First-principles data

At the r2SCAN+rVV10 level, a free-standing (010) film of 6 cation layers cut from antipolar orthorhombic (Pbca) Hf0.5Zr0.5O2 (indexed on a 10.0 × 5.2 × 5.1 Å cell, Hf and Zr in alternate planes, with 2 HF taken up on each face per 51 Å² cell) (remark: not checked against measurements; sensitive to the arrangement of H) shows a ⟨d(OH–cation)⟩ for OH shared by 2 cations (lower-vacuum-level surface) of 2.18 Å and a mean QTAIM charge of OH bonded to 2 cations at the surface with the lower vacuum energy level of -0.65 e.